Simulation summary

Task: estimate the PBEsol result for Sr₄Ca₃Au₂ (#12).
Answer: lowest optical phonon frequency at Γ (imaginary shown as negative) 34.40 cm-1

Task: estimate the PBEsol result for germanium replacing gallium (next to 2 As and 2 P) in Ga₂Al₄P₃As₃ (#25) (1 in 4).
Answer: calculated largest gap near EF 0.843 eV and calculated HOMO-LUMO gap 0.000 eV

Q: What does HSE06 give for a (10-10) film of Pt (about 10 Å thick, with Ir for the outermost Pt) (remark: doubtful)?
A: The average DOS within approximately ±0.2 eV of the Fermi level is 1.019 states/eV per atom.

Q: What does HISS give for a neutral Ga vacancy in IrPdCuGa (F-43m) (32-atom cell)?
A: The average DOS within approximately ±0.4 eV of the Fermi level is 0.358 states/eV per atom.

Q: What does PBEsol give for MgNi₅P₂ (#71)?
A: The average DOS within approximately ±0.2 eV of the Fermi level is 0.589 states/eV per atom, the Voigt–Reuss–Hill shear modulus is 66.23 GPa, the Young's modulus E in the Hill approximation is 175.2 GPa, the Poisson's ratio from the Hill-averaged bulk and shear moduli is 0.323, the aggregate compressional wave velocity VP is 6.207 km s⁻¹ and the polycrystalline transverse sound velocity is 3.175 km s⁻¹.

Q: What does LDA give for lithium replacing palladium in Mg₄Pd₃ (#148) (1 in 12) (remark: doubtful)?
A: The average DOS within approximately ±0.4 eV of the Fermi level is 0.384 states/eV per atom.

Task: estimate the r²SCAN result for a neutral hafnium-on-zirconium antisite defect in HfZr₂V₂N₅ (#166) (40-atom cell) (remark: doubtful).
Answer: average displacement of first-nearest-neighbor atoms away from the defect site -0.038 Å and largest displacement of a host atom 0.054 Å

Task: estimate the PBEsol result for cadmium replacing silver in Ag₂HgGeSe₃Te (#8) (1 in 8) (remark: doubtful).
Answer: energy of substitution -0.61 eV

Task: estimate the r²SCAN result for the (110) surface of Sr4Cu2Al3 (C2/m) (15.5 Å film).
Answer: work function Φ 2.59 eV

Q: What does mBEEF give for a 2D slab of Ti₃Se₂ (#139) (2 layers)?
A: The average DOS within approximately ±0.2 eV of the Fermi level is 0.407 states/eV per atom.

Task: estimate the PBEsol result for Pt substituting for Sc in delafossite ScCuO2 (R-3m) (1 in 7).
Answer: total spin moment ms of the cell 0.999 Bohr magnetons and maximum spin magnetic moment on a single atom 0.535 Bohr magnetons

Task: estimate the LDA result for Co4Ag5Cu3 (P3m1).
Answer: average DOS within approximately ±0.4 eV of the Fermi level 0.764 states/eV per atom, spin polarization near the Fermi level -55.75 % and maximum spin magnetic moment on a single atom 1.742 Bohr magnetons